Simulation summary

cubic Sb$_{4}$Si$_{3}$O$_{12}$ in I$\bar{4}$3d, No. 220 was studied in r2SCAN, where its hole self-trapping energy equals 0.45 eV and its position of the hole polaron level relative to the valence band edge equals 1.39 eV.
Within DD-r2SCANH with spin-orbit coupling, orthorhombic SiI$_{2}$ (silicon diiodide) in Pnma, No. 62 is found to have a theoretical E$_{gap}$ of 2.31 eV.